First-principles data

r²SCAN+rVV10 run on amorphous SiO2 (4.1 OH/nm²), etch step (*O)3Si(OH) + SF4(g) → (*O)3SiF + SF3(OH)(g) (SF4 replacing OH), site with one Si atom initially bonded to four O atoms (1.59, 1.61, 1.64, 1.65 Å), 1.45 nm² surface cell (remark: not checked against measurements; one patch of a glass that a learned potential made; one site of one small amorphous model; the surface is metastable, as it has a lower form) finished: adsorption energy E_ads prior to reaction, with negative values for exothermic adsorption = -0.54 eV, energy change of reaction, separated reactants to products after desorption = -0.38 eV, best-site net reaction energy including product desorption, relative to the separated reactants = -0.57 eV, reaction energy before product desorption, relative to the separated reactants = -0.66 eV
r²SCAN on r²SCAN+rVV10 geometries run on NH2/NH-terminated β-Si3N4(0001) with 6.0 NH2 nm⁻² and 6.0 NH nm⁻², adsorbed product of the step N-SiH2(NEt2)* + H → N-SiH2(NEtCHMe)* + H2 (earlier: SiH2(NEt2)2 binds at N-H and loses NEt2 as HNEt2), at a coverage of 0.67/nm² (remark: the product may have lower forms) finished: adsorption-induced vacuum level shift ΔE_vac (relative to the surface without adsorbate) = 0.29 eV
transition-state theory on optB88-vdW//r²SCAN+rVV10 run on clean Ru(0001), reaction TiI4 → TiI3* + I*, supercell area 1.01 nm², p_gas = 10 Pa (remark: r2SCAN+rVV10 missed its lab check on sticking probabilities; a lower path may exist; other bonds change too) finished: log10 kr (reverse reaction, kr in s⁻¹) at 250 °C = 10.0
r²SCAN + Landauer transport run on asymmetric 35.4° grain boundary (1 -4 1)/(-11 -4 5) (Σ27) in fluorite CoSi2 (remark: this method missed its lab check on pure metals' clean boundaries; may depend on the cell's size) finished: ASR (area-specific resistance) = 2.27 fΩ m², mean electron reflectance with the (1 -4 1) grain as the incident side = 64.3 %, mean electron reflectance with the (-11 -4 5) grain as the incident side = 64.7 %, G/A (Landauer) = 0.2839 ×10¹⁵ S/m²
LAK ΔSCF on r²SCAN geometries run on amorphous InGaZnO4, O atom (neighbours Ga at 1.85 Å (which has 4 O), In at 2.05 Å (5 O), Zn at 2.09 Å (5 O); 2.68 Å from the defect) at an O vacancy (charge +2; the missing O was bonded to 1 In, 1 Ga and 1 Zn; nearest metals Ga at 2.3 Å, In at 2.5 Å, Zn at 2.7 Å, Ga at 2.7 Å and Ga at 3.2 Å) (remark: not checked against measurements; a learned potential made the glass; without the cell's charged background, about 0.2 eV higher per unit of positive charge) finished: O 1s core-level shift (CLS) from the mean O binding energy in the pristine film = 0.20 eV
r²SCAN+rVV10 run on pristine TiN (100) facet, C atom (bonded to 3 H and C) of intact adsorbed BuSH, at a coverage of 0.86/nm² finished: shortest C–H bond length = 1.09 Å, maximum bond distance r_max(C–H) = 1.10 Å, C–C bond length = 1.52 Å, z − z(top heavy atom of the adsorbate-free surface) = 3.4 Å
r²SCAN-D4//ωB97X-D3(BJ) run on the gas-phase ion-pair formation e⁻ + CoCp(CO)(PH3) → Co(CO)(PH3)⁺ + Cp⁻ + e⁻ (remark: not checked against measurements) finished: thermochemical onset at 0 K = 8.37 eV
binary-encounter-Bethe (BEB) theory on Hartree-Fock orbitals with an ωB97M-V threshold run on gaseous W(CO)2, name: dicarbonyltungsten (remark: not checked against measurements; Hartree-Fock's electronic state may differ from DFT's) finished: Maxwellian electron-impact ionization rate coefficient at Te = 2 eV = 8.9e-16 m³/s, Maxwellian electron-impact ionization rate coefficient at Te = 3 eV = 4.8e-15 m³/s, Maxwellian electron-impact ionization rate coefficient at Te = 5 eV = 2.3e-14 m³/s, Maxwellian electron-impact ionization rate coefficient at Te = 10 eV = 9.3e-14 m³/s
optB88-vdW//rev-vdW-DF2 run on adsorbed MoF5 on Mo(110) with preadsorbed F at 7.1 atoms/nm², lateral cell area: 1.12 nm² (remark: the same calculation in rev-vdW-DF2 missed its lab check on clean surfaces; the layer rearranges into a higher form than its reference, and a lower one may exist; it may split as it lands) finished: adsorbate binding energy (negative = attractive) = -3.32 eV
rev-vdW-DF2 run on atomic H adsorbed on Ir(111) precovered with 1.2 (MeCp) per nm², lateral cell area: 1.61 nm² (remark: this method missed its lab check on clean surfaces) finished: reaction energy of formation from gaseous H2 = -0.43 eV
r²SCAN+rVV10//rev-vdW-DF2 run on the reaction Mo(NH2)Br3* → Mo(NH2)Br2* + Br* on Mo/N-terminated β-Mo2N(001) (remark: this method puts whole depositions too far uphill; may include the slab's own magnetism) finished: reaction energy at infinite separation of the adsorbed species = 0.24 eV
RPBE on r²SCAN+rVV10 geometries run on polar orthorhombic Hf0.5Zr0.5O2(001) thin film (space group Pca2_1) with cobalt-terminated CoSi2(001) top and bottom electrodes shorted together, 8 cation planes thick, ordered alloy, fluorite-type CoSi2 strained to fit the film, abrupt single-domain model, polarization counted from cubic fluorite, polarized from bottom to top, with one O moved from the film's outermost layer into the electrode at the top interface, one per 53 Å², neutral cell (remark: not checked against measurements; the electrode is strained by up to 5.1%; an unfinished lab check has two electrodes in the wrong order) finished: energy to remove that O from the film and insert it into the electrode = 3.26 eV
r2SCAN meta-GGA run on amorphous multicomponent oxide with In, Ga and Zn cations in a mole ratio of 5:1:6, O atom (bonded to 4 Zn; 2.38 Å from the defect) at interstitial H (charge +1; as a hydroxyl; nearest metals Zn at 2.6 Å, Zn at 2.6 Å, In at 2.6 Å, Zn at 2.8 Å and Zn at 2.8 Å) (remark: such values missed their lab check; a learned potential made the glass; includes a lasting rearrangement of the glass) finished: nuclear quadrupole coupling constant C_Q of ¹⁷O = 2.63 MHz, quadrupole asymmetry parameter η = 0.78
r2SCAN meta-GGA run on monoclinic hafnium(IV) oxide (#14), S incorporated on the O sublattice, O site, CN = 3 (Hf), d_avg = 2.08 Å, M = 0 μB (q = +6), 1 μB (q = +5), metastable at q = +6 (remark: it has rearranged away from the named sites; the same atoms are lower as another defect; one charge is never the lowest (negative U); an unsure charge correction; other motions may carry the capture; one vibration describes it poorly; from an extrapolated curve; such barriers missed their lab check, and real ones can be far lower) finished: Marcus-theory energy barrier to electron capture, initial charge +6 = 0.67 eV
r2SCAN meta-GGA run on amorphous multicomponent oxide with In, Ga and Zn cations in a mole ratio of 4:2:3, Ga atom (bonded to 4 O; 3.74 Å from the defect) at an O vacancy (charge +2; the missing O was bonded to 1 In, 1 Ga and 1 Zn; nearest metals Zn at 2.0 Å, Ga at 2.5 Å, In at 2.5 Å, Zn at 3.2 Å and Ga at 3.6 Å) (remark: not checked against measurements; a learned potential made the glass; without the cell's charged background, about 0.2 eV higher per unit of positive charge; with the core hole its sign may differ) finished: Ga 1s binding energy shift in the initial-state approximation, relative to the Ga mean in the pristine film = 0.00 eV, initial-state chemical shift of the Ga 1s XPS binding energy from the same atom's defect-free value = 0.12 eV
LAK on r²SCAN geometries run on amorphous multicomponent oxide with In, Ga and Zn cations in a mole ratio of 2:3:1, O atom (bonded to 1 In and 2 Ga; 2.84 Å from the defect) at an O vacancy holding two H (charge +2; as one H on metal and a hydroxyl; the missing O was bonded to 2 In, 1 Ga and 1 Zn; nearest metals Ga at 1.8 Å, In at 2.2 Å, Zn at 2.5 Å, In at 2.5 Å and In at 3.6 Å) (remark: such values missed their lab check; a learned potential made the glass) finished: nuclear quadrupole coupling constant C_Q of ¹⁷O = 5.27 MHz
DD-PBE0 run on F_i in amorphous In2O3, fluoride site in the -1 state, F bound to 3 In (2.29, 2.31, 2.35 Å), EF at the CB edge, vs. ½F2 (remark: a learned potential made the glass; not checked against measurements; one site in one model) finished: defect formation energy E^f[X^q] for q = -1 = -3.14 eV
r²SCAN+rVV10 run on Ge(110) with adsorbed H covering the rest of the surface, band of the symmetric Si-H stretch of SiH3 bonded to Ge (one mode per cell) at the reacting site before the step SiH3* → SiH* + H2(g) (at two bonded surface atoms (Ge-SiH3 and Ge-H)), A_cell = 1.4 nm² finished: average length of the stretching bonds = 1.486 Å, Cartesian interatomic force constant along the bond = 16.6 eV/Å²
r²SCAN+rVV10//rev-vdW-DF2 run on C6H6 adsorbed on the Si-terminated C54-TiSi2(111) surface precovered with 18.4 Si atoms/nm², lateral cell area: 1.36 nm² (remark: the same calculation in rev-vdW-DF2 missed its lab check on clean surfaces; the surface itself rearranges; the layer rearranges into a lower form than its reference; an adsorbed state may be short-lived; the layer is metastable; it binds differently on the clean surface) finished: change in adsorbate binding energy from the clean surface (positive = weakened, negative = strengthened) = -0.32 eV
PBEsol on r²SCAN+rVV10 geometries run on CaZrO3 crystallized in a perovskite lattice, (001)-oriented film under 0% biaxial strain, Pnma phase, pseudocubic axes with a ≤ b (remark: not checked against measurements) finished: a-axis Born effective charge averaged over the Ca atoms = 2.45 e, mean calcium dynamical effective charge along the b axis = 2.35 e, site-averaged BEC of Ca along c = 2.45 e, a-axis Born effective charge averaged over the Zr atoms = 5.85 e, mean zirconium dynamical effective charge along the b axis = 5.74 e, site-averaged BEC of Zr along c = 5.85 e
GGA-PBEsol run on clean Si(001)-2×1, band of the antisymmetric Si-Cl stretch of Cl bonded to Si (one mode per cell) at the reacting site after the step SiH2Cl2(g) → SiHCl2* + H* (at the two atoms of one dimer (bare Si and bare C)), 2.4 nm² cell (remark: not checked against measurements; the product may have lower forms; rough, from few k-points) finished: in-plane infrared intensity Ix + Iy per cell = 120 km/mol
HSE06-D3(BJ) on r²SCAN+rVV10 geometries run on a parallel bilayer of PtS2 in AbC CaB stacking, sites lettered from the bottom, anions in capitals (remark: not checked against measurements; sensitive to the layer spacing, which this method didn't relax) finished: ΔE_stack vs. AbC AbC = 190.87 meV per unit cell
B2GP-PLYP-D3(BJ)//ωB97X-D3(BJ) run on the gas-phase dissociative ionization e⁻ + InMe(iBu) → In(iBu) + CH3⁺ + 2 e⁻ (remark: not checked against measurements) finished: thermochemical onset at 0 K = 10.81 eV
r²SCAN+rVV10 run on organosilicate glass (SiCOH) with CH3/Si = 2/3 (Si27C18O45H54 model), reaction Si-O + H2S → Si-SH + H-O of one molecule with one Si-O bond, one site chosen for a low-lying TS, d(Si–O) = 1.63 Å, ∠Si–O–Si = 126°, 4 O on the attacked Si, 2 Si on the leaving O (remark: not checked against measurements; the glass is a bond-switching model) finished: reactant complex energy with respect to the isolated molecule and the empty glass = -0.38 eV
r²SCAN+rVV10 run on bare α-Al2O3(0001), C atom (bonded to 3 H and Pt; one of 3 alike) of intact adsorbed Pt(MeCp)Me3, coverage 0.73 per nm² finished: d(C–H) = 1.09 Å, d(C–Pt) = 2.05 Å, z − z(top heavy atom of the adsorbate-free surface) = 5.7 Å
ωB97X-D3(BJ) run on transition state of the gas-phase ligand exchange Al(CH3CH(CH3)O)(CH3)2 + Si2H6 → AlH(CH3CH(CH3)O)(CH3) + CH3SiH2SiH3, along the singlet reaction coordinate finished: Al-C distance (breaking bond) = 2.08 Å, Mayer bond order of the breaking Al–C bond = 0.63, Si-H distance (breaking bond) = 1.70 Å, Mayer bond order of the breaking Si–H bond = 0.43, forming Al–H bond length = 1.66 Å, Mayer bond order (MBO) of the Al–H bond being formed = 0.47
optB88-vdW//rev-vdW-DF2 run on Ta(CH3CH(CH2)CH3)I4* + H* → TaI4* + CH3CH(CH3)CH3* on the Al-terminated Al3Ta(110) surface (remark: the same calculation in rev-vdW-DF2 missed its lab check) finished: ETS − EIS, with the reactants adsorbed separately as the initial state = 0.41 eV
r²SCAN on r²SCAN+rVV10 geometries run on a-SiO2 (1 OH per 6 Si, Si36O75H6 supercell), one Xe atom, lowest-energy site in one cell, centered 3.49 Å from the nearest atom of the pristine glass, shortest contact Xe–O 3.56 Å (remark: not checked against measurements; the glass is a bond-switching model) finished: energy of solution from the gas phase (negative if energetically favourable) = -0.09 eV
r²SCAN-D4//PBE0-D3(BJ) run on the gas-phase reaction GaMe3(NHMe2) → GaMe3 + HNMe2 (remark: this method missed its lab check) finished: BDE_298 = 86.0 kJ/mol
RPBE on r²SCAN+rVV10 geometries run on one Ag atom on free-standing monolayer 1H-MoSe2 with one Se vacancy in the upper face (remark: not checked against measurements) finished: crossing barrier from the upper face to the lower face, with the landed adatom as initial state = 4.79 eV, bottom-to-top penetration barrier (Eb) from the as-landed adsorbed state = 3.33 eV
a collision-limit estimate on CCSD(T)//PBE0-D3(BJ) run on gas-phase reaction CrCp(CO)2(NO) → CrCp(CO)(NO) + CO (remark: not checked against measurements; a ground state's spin is unsure; a large T1 diagnostic) finished: upper-limit estimate of log10(k∞ / s⁻¹) at T = 200 °C = 0.2, upper-limit estimate of log10(k∞ / s⁻¹) at T = 300 °C = 3.5, upper-limit estimate of log10(k∞ / s⁻¹) at T = 400 °C = 5.8
r²SCAN-D4//ωB97X-D3(BJ) run on gas-phase dissociative electron attachment e⁻ + Hf(SiMe3)(OMe)3 → Hf(OMe)3 + SiMe3⁻ (remark: not checked against measurements) finished: thermochemical onset at 0 K = 1.89 eV